DFT results

| compound | symmetry | system | theory | remark | result | measured |
|---|---|---|---|---|---|---|
| HfMgAs2 | R-3m | (10-10) slab, 4.4 Å slab | DFT (r2SCAN) | - | electronic density of states near the Fermi level (within about 0.2 eV) 0.348 states/eV per atom | - |
| Ru6V5Si | Cmmm | (010) slab, 19.0 Å slab | DFT (r2SCAN) | - | γ_surf 2.72 J/m^2 | - |
| CaIn2Ir4Ge4 | - | (001) film, about 13 Å thick (on the ordered crystal's own axes), with Pb for the outermost Ge | DFT (LDA) | - | electronic density of states near the Fermi level (within about 0.2 eV) 0.419 states/eV per atom | - |
| Al2Ni2CoTi | - | thin (010)-oriented layer, thickness t ≈ 12 Å (ordered-cell indices), Ge substitution at the outermost Al sites | DFT-PBEsol | - | mean nearest-neighbour distance 2.470 Å; thickness d from the bottommost to the topmost atom 10.33 Å; first-neighbor distance from a substitutional site to the film's host atoms 2.489 Å | - |
| Zr2BN | Cmcm | (001) slab, 9.5 Å slab | r2SCAN+SOC | - | work function 3.19 eV | - |
| Hg2Zn3Te5 | Cm | (010) surface, 8.8 Å film | DFT (r2SCAN) | - | conduction band minimum below the vacuum level 3.77 eV | - |
| L12 GaFe3 | - | - | DFT-PBEsol | - | compression modulus 190 GPa | - |
| BaMgPdZn | R3m | In substituting for Mg, 1 in 8 | DFT-PBEsol | - | substitutional energy -0.21 eV | - |
| Sr4ZnIn | - | (110) film, about 8 Å thick, with Cd for the outermost In | HSE12+SOC | - | electronic density of states near the Fermi level (within about 0.2 eV) 0.749 states/eV per atom | - |
| Sn2ZnLu | P4/nmm | - | vdW-DF2 | - | electronic density of states near the Fermi level (within about 0.2 eV) 0.422 states/eV per atom | - |
| MoTiZr2C4 | R3m | Ge replacing C (GeC) (next to 3 Mo and 3 Zr), 1 in every 16 substituted | OFR2 | doubtful: it includes the strain energy of another functional's geometry | substitutional energy 1.90 eV | - |
| SrPd2Ga | P63/mmc | (10-10) surface, 3.8 Å film | DFT (r2SCAN) | - | electronic density of states near the Fermi level (within about 0.2 eV) 0.568 states/eV per atom | - |
| Nb2PdSe6 | C2/m | neutral Se vacancy (VSe) (site 3 of 3), 27-atom cell, chemical potentials of the pure elements | r2SCAN+rVV10 | - | E_f 1.85 eV | - |
| AlNiIrZr | F-43m | (110) slab, 6.6 Å slab | BEEF-vdW | - | electronic density of states near the Fermi level (within about 0.2 eV) 0.597 states/eV per atom | - |
| AlGa3As2Sb2 | Cm | (010) slab, 10.5 Å slab | hybrid DFT (HSE06) | - | conduction band minimum below the vacuum level 4.02 eV | - |
| Ni6CoHf2 | C2/m | - | r2SCAN+rVV10 | - | computed energy gap 0.00 eV | - |
| ZnCd2MgSe4 | P3m1 | (11-20) slab, 6.3 Å slab | DFT-PBEsol | - | IP 5.92 eV | - |
| Al11Hf5 | P4mm | Ni replacing Al (NiAl) (site 2 of 7), 1 in every 22 substituted | DFT (r2SCAN) | - | substitutional energy -0.10 eV | - |
| Ba4PtPd2 | I-42d | Al substituting for Pt, 1 in 4 | vdW-DF-cx | doubtful: it includes the strain energy of another functional's geometry | substitutional energy 1.77 eV | - |
| GeS2 | Fdd2 | I replacing S (IS) (site 2 of 3), 1 in every 24 substituted | DFT-PBEsol | - | computed largest gap near EF 0.922 eV; computed energy gap between occupied and unoccupied states 0.131 eV | undoped GeS2 (phase not stated): band gap = 3.4 eV |
| NiRu2 | Cmcm | Au replacing Ni (AuNi), 1 in every 12 substituted | DFT (r2SCAN) | - | a-axis length 7.938 Å; unit cell dimension b 4.532 Å; cell length c 4.239 Å; mean distance between the dopant and its 12 nearest neighbours 2.667 Å; relative change in volume per atom 1.557 % | - |
| Ge5Si2C | Cmm2 | As replacing C (AsC), 1 in every 4 substituted | r2SCAN+D3(BJ)-ATM | - | electronic density of states near the Fermi level (within about 0.4 eV) 0.154 states/eV per atom | - |
| FeMnSi | P3m1 | neutral Fe vacancy (VFe) (next to 2 Mn and 6 Si), 36-atom cell, chemical potentials of the pure elements | PET-OMat-S (machine-learned potential) | not the ground state | E_f 1.80 eV | - |
| PdMnP | P31m | - | SCAN+rVV10 | - | electronic density of states near the Fermi level (within about 0.4 eV) 0.588 states/eV per atom; spin polarization around the Fermi energy -14.33 %; maximum site-projected spin moment 3.034 μB | - |